Computed values

LDA predicts that the MnO₅Se₂(001) surface (C2/c, No. 15) (10.2 Å slab) has an ionization potential of 5.0 eV. r2SCAN predicts that the (11-20) surface of La5As4Bi (R-3m) (4.4 Å film) has an ionization potential of 3.8 eV. PBEsol gives the (010) surface of Ag2SnSe3 (Fdd2) (19.2 Å film) an ionization potential of 5.3 eV. r2SCAN+D3(BJ) predicts that the AsGa₂In₂P₃(010) surface (Cm, No. 8) (10.1 Å slab) has an ionization potential of 5.4 eV. HISS+SOC gives the BeCdHgTe₃(010) surface (Cm, No. 8) (8.7 Å slab) an ionization potential of 5.7 eV. r2SCAN gives the AlBiTe₃(010) surface (P2₁/m, No. 11) (12.4 Å slab) an ionization potential of 5.3 eV. HISS predicts that a neutral O vacancy (next to 3 Pt) in a sheet of MnPt3O8 (36-atom cell) (remark: not the ground state) has an ionization potential of 8.9 eV. N12 predicts that the Bi₃SbSe₆(010) surface (P2₁/m, No. 11) (8.2 Å slab) has an ionization potential of 4.9 eV. r2SCAN predicts that the ordered Sr₀.₅Ca₁.₅Ge(110) surface (Pmc2₁, No. 26) (8.5 Å slab) has an ionization potential of 2.5 eV. LDA gives the H₂HfSe₂(110) surface (C2/m, No. 12) (13.2 Å slab) an ionization potential of 6.4 eV. SOGGA gives the La₂O₅Sr₂(001) surface (Cmce, No. 64) (13.6 Å slab) an ionization potential of 3.9 eV. PBEsol gives a neutral Mg-on-Cl antisite (next to 2 Mg and 1 Mn) in a sheet of Mg2MnCl6 (27-atom cell) (remark: doubtful) an ionization potential of 4.3 eV. HISS gives the CuNaTe₃Zr(001) surface (Pnma, No. 62) (16.3 Å slab) an ionization potential of 5.3 eV. r2SCAN predicts that the ordered In₂S₁.₅Se₁.₅(100) surface (C2, No. 5) (14.7 Å slab) has an ionization potential of 6.1 eV. HISS predicts that the rhombohedral vanadium(III) oxide(11-20) surface (7.2 Å slab) (remark: doubtful) has an ionization potential of 6.2 eV. revTPSS predicts that the (110) face of AgBO₂ (silver metaborate) (I-42d, No. 122) (4.9 Å slab) has an ionization potential of 5.3 eV.